Si, tin–vacancy pair ($\mathrm{V_{Si}}$–$\mathrm{Sn_{Si}}$), charge +1, spin 1/2, about C2h symmetry by hybrid DFT (HSE06) (remark: sensitive to the k-mesh) -> combined contribution of all silicon atoms to the net spin magnetisation 1.02 electrons, combined contribution of all tin atoms to the net spin magnetisation -0.02 electrons